Computed values

r²SCAN+rVV10 predicts that an isolated N₂ molecule on free-standing monolayer 1H-MoS₂ with two missing S atoms, one from each face and as near each other as the lattice allows (remark: the gas bonds to the opening on its way, and may stay there; the molecule can also react with the sheet) has a ZPE correction (permeation TS minus free-gas reference) of 0.043 eV.